Computed values

formula  system  method  remark  result
amorphous SiO2 with 4.1 OH/nm²  reaction O-H* + TiI4 → O-TiI3* + HI at a full inhibitor layer of (dimethylamino)trimethylsilane (bound by SiMe3(NMe2) + H* → SiC3H9* + C2H7N; 2.8 per nm²), 1.45 nm² cell, gas at 10 Pa  transition-state theory on r2SCAN+rVV10  not checked against measurements; one patch of a glass that a learned potential made; the slab has a lower form; with estimated vibrations  common logarithm of the net per-site reaction rate in s⁻¹ at 250 °C, competition from other reactions ignored -20.9; common logarithm of the net per-site reaction rate in s⁻¹ at 400 °C, competition from other reactions ignored -16.7; common logarithm of the net per-site reaction rate in s⁻¹ at 550 °C, competition from other reactions ignored -14.0
H-terminated 4H-SiC(0001) (one H per surface Si atom)  reaction Si-H* + Hf(MeCp)2Me(OMe) → Si-Me* + HfH(MeCp)2(OMe) (Hf(MeCp)2Me(OMe) = methoxo(methyl)bis(methylcyclopentadienyl)hafnium), 0.98 nm² cell, gas at 10 Pa  transition-state theory on HSE06-D3(BJ)//r2SCAN+rVV10  r2SCAN+rVV10 missed its lab check on sticking probabilities; a lower path may exist; on the hexagonally stacked one of this polytype's two terraces; with estimated vibrations  common logarithm of the net per-site reaction rate in s⁻¹ at 150 °C, competition from other reactions ignored -24.5; common logarithm of the net per-site reaction rate in s⁻¹ at 250 °C, competition from other reactions ignored -20.6; common logarithm of the net per-site reaction rate in s⁻¹ at 350 °C, competition from other reactions ignored -18.0; common logarithm of the net per-site reaction rate in s⁻¹ at 450 °C, competition from other reactions ignored -16.1
amorphous Al2O3 with 7.2 OH/nm²  reaction MoF6 → MoF5* + F* at a full inhibitor layer of ethanol (bound by EtOH + OH* → C2H5O* + H2O; 5.4 per nm²), less one molecule per cell,, 1.11 nm² cell, gas at 10 Pa  transition-state theory on rev-vdW-DF2//r2SCAN+rVV10  not checked against measurements; one patch of a glass that a learned potential made; other bonds change too; the inhibitors move aside, over an unknown barrier; the product can fall back, so it assumes a further step that takes 1 s; the slab has a lower form; with estimated vibrations  common logarithm of the net per-site reaction rate in s⁻¹ at 250 °C, competition from other reactions ignored -8.7
bare W(110) slab  reaction Mo(MeCp)(CO)2(NO) → O* + C8H7MoNO2* (Mo(MeCp)(CO)2(NO) = dicarbonyl(methylcyclopentadienyl)(nitrosyl)molybdenum) at a full inhibitor layer of butanethiol (bound by BuSH → C4H9S* + ½ H2; 6.1 per nm²), less one molecule per cell,, 1.48 nm² cell, gas at 10 Pa  transition-state theory on rev-vdW-DF2//r2SCAN+rVV10  not checked against measurements; a spectator ligand has slipped on or left its metal; from a constrained structure, not a true saddle; the inhibitors move aside, over an unknown barrier; the reference layer relaxed to a lower form; the top may be a constrained point on the way into the layer; with estimated vibrations  common logarithm of the net per-site reaction rate in s⁻¹ at 150 °C, competition from other reactions ignored -21.2; common logarithm of the net per-site reaction rate in s⁻¹ at 250 °C, competition from other reactions ignored -17.5; common logarithm of the net per-site reaction rate in s⁻¹ at 350 °C, competition from other reactions ignored -15.0
(110)-oriented Mo with a (2×1) superstructure of O in threefold hollows (one O per two surface Mo atoms)  reaction HfCl4 → HfCl3* + Cl* at a full inhibitor layer of butanethiol (bound by BuSH → C4H9S* + ½ H2; 5.0 per nm²), less one molecule per cell,, 1.82 nm² cell, gas at 10 Pa  transition-state theory on rev-vdW-DF2//r2SCAN+rVV10  not checked against measurements; from a constrained structure, not a true saddle; the inhibitors move aside, over an unknown barrier; the product can fall back, so it assumes a further step that takes 1 s; the reference layer relaxed to a lower form; the top may be a constrained point on the way into the layer; with estimated vibrations  common logarithm of the net per-site reaction rate in s⁻¹ at 150 °C, competition from other reactions ignored -6.8; common logarithm of the net per-site reaction rate in s⁻¹ at 250 °C, competition from other reactions ignored -8.1; common logarithm of the net per-site reaction rate in s⁻¹ at 350 °C, competition from other reactions ignored -8.9
amorphous HfO2 with 6.7 OH per nm²  reaction O-H* + Si2H6 → O-SiH2(SiH3)* + H2, 1.19 nm² cell, gas at 10 Pa  transition-state theory on ωB97M-V//r2SCAN+rVV10  r2SCAN+rVV10 missed its lab check on sticking probabilities; one patch of a glass that a learned potential made  common logarithm of the net per-site reaction rate in s⁻¹ at 150 °C, competition from other reactions ignored -4.2; common logarithm of the net per-site reaction rate in s⁻¹ at 250 °C, competition from other reactions ignored -3.5; common logarithm of the net per-site reaction rate in s⁻¹ at 350 °C, competition from other reactions ignored -2.9; common logarithm of the net per-site reaction rate in s⁻¹ at 450 °C, competition from other reactions ignored -2.5
Si0.5Ge0.5(100)-(2×1):H (1 H per dimer atom)  reaction Ge-H* + SiH3Cl → Ge-Cl* + SiH4, 1.22 nm² cell, gas at 10 Pa  transition-state theory on HSE06-D3(BJ)//r2SCAN+rVV10  r2SCAN+rVV10 missed its lab check on sticking probabilities; one random arrangement of the alloy  common logarithm of the net per-site reaction rate in s⁻¹ at 150 °C, competition from other reactions ignored -13.7; common logarithm of the net per-site reaction rate in s⁻¹ at 250 °C, competition from other reactions ignored -10.9; common logarithm of the net per-site reaction rate in s⁻¹ at 350 °C, competition from other reactions ignored -8.9; common logarithm of the net per-site reaction rate in s⁻¹ at 450 °C, competition from other reactions ignored -7.4
bare TiN(100)  reaction C2H5S2* → C2H4S + S* + H* at a full inhibitor layer of 1,2-ethanedithiol (bound by ethanedithiol → C2H5S2* + ½ H2; 3.4 per nm²), 1.78 nm² cell  transition-state theory on rev-vdW-DF2//r2SCAN+rVV10  r2SCAN+rVV10 missed its lab check on layers' densities and losses; faster ways of decomposing weren't searched; with estimated vibrations  common logarithm of the net per-site reaction rate in s⁻¹ at 150 °C, competition from other reactions ignored -12.0; common logarithm of the net per-site reaction rate in s⁻¹ at 250 °C, competition from other reactions ignored -6.8; common logarithm of the net per-site reaction rate in s⁻¹ at 350 °C, competition from other reactions ignored -3.3; common logarithm of the net per-site reaction rate in s⁻¹ at 450 °C, competition from other reactions ignored -0.8
bare Ru(0001) slab  reaction [C5H14NSi]* + HfCp2Me2 → Me* + [C5H14NSi]Hf(C5H5)2Me* (HfCp2Me2 = bis(cyclopentadienyl)dimethylhafnium) at a full inhibitor layer of (dimethylamino)trimethylsilane (bound by SiMe3(NMe2) → SiC5H14N* + ½ H2; 1.9 per nm²), 1.57 nm² cell, gas at 10 Pa  transition-state theory on optB88-vdW//r2SCAN+rVV10  not checked against measurements; from a constrained structure, not a true saddle; the product can fall back, so it assumes a further step that takes 1 s; with estimated vibrations  common logarithm of the net per-site reaction rate in s⁻¹ at 150 °C, competition from other reactions ignored -14.4; common logarithm of the net per-site reaction rate in s⁻¹ at 250 °C, competition from other reactions ignored -14.4; common logarithm of the net per-site reaction rate in s⁻¹ at 350 °C, competition from other reactions ignored -14.4
amorphous RuO2 film on Ru(0001) bearing 3.8 OH/nm² (model of the native oxide on Ru)  reaction Ru(chd)(CO)3 → RuC9H8O3* (in which its C bonds to the surface's O; Ru(chd)(CO)3 = tricarbonyl(1,3-cyclohexadiene)ruthenium), 1.57 nm² cell, gas at 10 Pa  transition-state theory on r2SCAN+rVV10  this method missed its lab check on sticking probabilities; a lower, reacted state exists; one patch of a glass that a learned potential made; the product can fall back, so it assumes a further step that takes 1 s  common logarithm of the net per-site reaction rate in s⁻¹ at 150 °C, competition from other reactions ignored 2.4; common logarithm of the net per-site reaction rate in s⁻¹ at 250 °C, competition from other reactions ignored -1.1; common logarithm of the net per-site reaction rate in s⁻¹ at 350 °C, competition from other reactions ignored -3.5; common logarithm of the net per-site reaction rate in s⁻¹ at 450 °C, competition from other reactions ignored -5.2
amorphous InGaZnO4 with 6.9 OH per nm²  reaction O-H* + Ru(tmm)(CO)3 → O-Ru(CO)3(tmm·H)* (Ru(tmm)(CO)3 = tricarbonyl(trimethylenemethane)ruthenium) at a full inhibitor layer of aniline (bound by aniline + OH* → C6H6N* + H2O; 4.3 per nm²), 1.16 nm² cell, gas at 10 Pa  transition-state theory on HSE06-D3(BJ)//r2SCAN+rVV10  not checked against measurements; from a constrained structure, not a true saddle; one patch of a glass that a learned potential made; the final products' energy is unknown; the slab has a lower form; with estimated vibrations  common logarithm of the net per-site reaction rate in s⁻¹ at 150 °C, competition from other reactions ignored -40.1; common logarithm of the net per-site reaction rate in s⁻¹ at 250 °C, competition from other reactions ignored -32.6; common logarithm of the net per-site reaction rate in s⁻¹ at 350 °C, competition from other reactions ignored -27.5
bare Cu(111) slab  reaction Ru(PhEt)(Et-chd) → Ru(PhEt)* + Et-chd* (Ru(PhEt)(Et-chd) = (1-ethyl-1,4-cyclohexadiene)(ethylbenzene)ruthenium) at a full inhibitor layer of butanethiol (bound by BuSH → C4H9S* + ½ H2; 6.1 per nm²), 1.48 nm² cell, gas at 10 Pa  transition-state theory on rev-vdW-DF2//r2SCAN+rVV10  not checked against measurements; a structure isn't fully relaxed; a surface atom is drawn up, over an unknown barrier; from a constrained structure, not a true saddle; its electronic state is in doubt; the final products' energy is unknown; with estimated vibrations  common logarithm of the net per-site reaction rate in s⁻¹ at 150 °C, competition from other reactions ignored -49.1; common logarithm of the net per-site reaction rate in s⁻¹ at 250 °C, competition from other reactions ignored -39.6; common logarithm of the net per-site reaction rate in s⁻¹ at 350 °C, competition from other reactions ignored -33.1